With DFT-PBEsol, we obtain for BaCaZnAs2 (Cmc21) a ΔHf of -1.01 eV atom⁻¹.
With DFT-PBEsol, we obtain for InGa3Se4Te4 (P1) a volume of 27.2 A^3/atom.
Calculations on ordered Si₀.₇₅Ge₀.₂₅ (#42) with PBE0 yield a calculated band gap Eg of 1.39 eV.
With DFT (LDA), we obtain for SnInAu₂Cd₂ (#115) a near-Fermi-level density of states (DOS, window half-width ≈ 0.4 eV) of 0.354 states/eV per atom.
Calculations on Sc_Zr in CuZrGe (#62) (1 in 8) with DFT (LDA) (remark: doubtful: it includes the strain energy of another functional's geometry) yield a substitution energy E_sub of -0.10 eV.
Calculations on I_Te (site 1 of 2) in Sn₅PbTe₆ (#12) (1 in 18) with hybrid DFT (HSE06) yield a calculated E_LUMO − E_HOMO of 0.000 eV.
With DFT (r2SCAN), we obtain for Lu_La in AlY₂LaO₆ (#31) (1 in 4) a substitution energy E_sub of -0.39 eV.
Calculations on cubic diamond (C) with PET-OMAD-S (machine-learned potential) yield a bulk modulus B0 of 424 GPa. Measurements on it find a bulk modulus of 443 GPa (diamond).
With hybrid DFT (HSE06), we obtain for ordered Ta₀.₅Nb₀.₅TiAl₂ (#139) a calculated band gap Eg of 0.00 eV.
With hybrid DFT (HSE06), we obtain for the (110) surface of Heusler YCu2In (Fm-3m) (9.2 Å film) (remark: doubtful: it includes the strain energy of another functional's geometry) a γ_surf of 1.34 J/m^2.
Calculations on a (100)-oriented surface of SnInCu (#129) (9.0 Å film) with DFT (r2SCAN) yield a γ_surf of 0.59 J/m^2.
With r2SCAN+SOC, we obtain for a film, in (001) orientation, of ScAs (about 14 Å thick, with Ti for the outermost Sc) a work function φ of 4.06 eV.
With hybrid DFT (HSE06), we obtain for a (100)-oriented surface of In₈Au (#139) (19.6 Å film) a calculated band gap Eg of 0.00 eV.
With DFT-PBEsol, we obtain for AlCuPtMn (#216) a net magnetization of 0.91 Bohr magnetons per atom.
Calculations on neutral Vac_Cl (site 3 of 4) in CuLi₃Cl₄ (#160) (32-atom cell) with DFT (r2SCAN) yield a mean radial displacement of the defect's first coordination shell (positive outward) of -0.087 Å and a maximum host-atom displacement Δr_max of 0.107 Å.
With HISS, we obtain for a sheet of NiV2F12 (P-1) (1 layer) an electron affinity (EA) of 6.75 eV.
Calculations on AuCuNi₆Hf₈ (#8) with PET-OMat-S (machine-learned potential) yield a bulk modulus B0 of 145 GPa.
Calculations on a (110)-oriented surface of ZrSc₄ (#87) (10.1 Å film) with HISS yield a work function φ of 2.97 eV.
With MS-B86bl, we obtain for Cr_Ta in 1T-TaS₂ (25% Cr) a near-Fermi-level density of states (DOS, window half-width ≈ 0.4 eV) of 0.311 states/eV per atom, a spin polarization ratio near the Fermi energy of -8.59 %, a total spin moment per cell of 2.556 μ_B and a max. atomic spin moment ms of 2.720 μ_B.
With DFT-PBEsol, we obtain for a (10-10)-oriented surface of CdCN₂ (#166) (6.1 Å film) an ionization potential (IP) of 5.29 eV.
With BEEF-vdW, we obtain for neutral Vac_F (site 2 of 3) in CrGe₂F₆ (#2) (36-atom cell, from the pure elements) (remark: doubtful: it includes the strain energy of another functional's geometry) a formation enthalpy of 4.55 eV.
With DFT-PBEsol, we obtain for Ga_Zn (next to 10 Zn) in Zn₁₁HfMg (#2) (1 in 22) a substitution energy E_sub of 0.26 eV.
Calculations on SnFe₂Ba₃O₉ (#164) with DFT (r2SCAN) yield a ΔHf of -2.26 eV atom⁻¹.
With rVV10, we obtain for a freestanding sheet of TiS₃ (#63) (1 layer) a CBM effective mass of 0.65 m_0.